{"formula": "monoclinic NbTi2Si2Ge", "sg": "P2/m", "xc": "rSCAN", "electronic DOS in a window of about ±0.2 eV centered on the Fermi energy [states/eV per atom]": 0.463}
{"formula": "MgAg", "sg": "Cmcm", "xc": "DFT (r2SCAN)", "electronic DOS in a window of about ±0.2 eV centered on the Fermi energy [states/eV per atom]": 0.287, "⟨vF⟩ [10⁵ m/s]": 12.20}
{"formula": "hexagonal LiMg2", "sg": "P6_3/mmc", "xc": "DFT (r2SCAN)", "remark": "doubtful", "electronic DOS in a window of about ±0.2 eV centered on the Fermi energy [states/eV per atom]": 0.363}
{"formula": "rock-salt InAs", "sg": "Fm-3m", "xc": "DFT-PBEsol", "electronic DOS in a window of about ±0.2 eV centered on the Fermi energy [states/eV per atom]": 0.565, "⟨vF⟩ [10⁵ m/s]": 8.437}
{"formula": "hexagonal NiS", "xc": "DFT (r2SCAN)", "electronic DOS in a window of about ±0.2 eV centered on the Fermi energy [states/eV per atom]": 0.652, "⟨vF⟩ [10⁵ m/s]": 3.475}
{"formula": "cubic CsK", "sg": "Pm-3m", "case": "-3% biaxial strain in (001), no Poisson relaxation", "xc": "LAK", "electronic DOS in a window of about ±0.2 eV centered on the Fermi energy [states/eV per atom]": 0.876, "⟨vF⟩ [10⁵ m/s]": 4.604, "ΔE vs. the undeformed cell [meV/atom]": 3.844, "half-trace of the in-plane stress tensor (compression negative) [GPa]": -0.178}
{"formula": "rhombohedral TiHfSiN", "sg": "R3m", "xc": "WC", "electronic DOS in a window of about ±0.2 eV centered on the Fermi energy [states/eV per atom]": 0.549, "⟨vF⟩ [10⁵ m/s]": 4.676}
{"formula": "antifluorite Be2Si", "xc": "DFT (r2SCAN)", "electronic DOS in a window of about ±0.2 eV centered on the Fermi energy [states/eV per atom]": 0.122}
{"formula": "trigonal Ge2SbAuTe5", "sg": "P3m1", "case": "under biaxial strain of -2% in the (0001) plane", "xc": "DFT (LDA)", "electronic DOS in a window of about ±0.2 eV centered on the Fermi energy [states/eV per atom]": 0.612}
{"formula": "orthorhombic Fe3NiB2", "sg": "Fmm2", "case": "uniaxial strain ε = -2% along [001]", "xc": "DFT (LDA)", "electronic DOS in a window of about ±0.2 eV centered on the Fermi energy [states/eV per atom]": 0.839, "electron spin polarization in an energy window around EF [%]": -22.97, "largest local spin magnetic moment μ_spin [Bohr magnetons]": 1.940}
{"formula": "cubic VMn", "sg": "Pm-3m", "xc": "DFT (LDA)", "electronic DOS in a window of about ±0.2 eV centered on the Fermi energy [states/eV per atom]": 0.359, "⟨vF⟩ [10⁵ m/s]": 5.350}
{"formula": "LaPt5", "sg": "P6/mmm", "xc": "AM05", "electronic DOS in a window of about ±0.2 eV centered on the Fermi energy [states/eV per atom]": 0.717}
{"formula": "tetragonal YLaN2", "sg": "P4/mmm", "case": "in the unit cell of YLuN2", "xc": "DFT (LDA)", "electronic DOS in a window of about ±0.2 eV centered on the Fermi energy [states/eV per atom]": 0.261, "⟨vF⟩ [10⁵ m/s]": 4.251}
{"formula": "tetragonal Mg2PbP2", "sg": "P-4m2", "xc": "SCAN", "electronic DOS in a window of about ±0.2 eV centered on the Fermi energy [states/eV per atom]": 0.340}
{"formula": "trigonal AuGaSe2", "sg": "P3m1", "xc": "DFT-PBE", "electronic DOS in a window of about ±0.2 eV centered on the Fermi energy [states/eV per atom]": 0.272}
{"formula": "orthorhombic Au2AgSn", "sg": "Amm2", "xc": "r2SCAN+D3(BJ)", "electronic DOS in a window of about ±0.2 eV centered on the Fermi energy [states/eV per atom]": 0.257}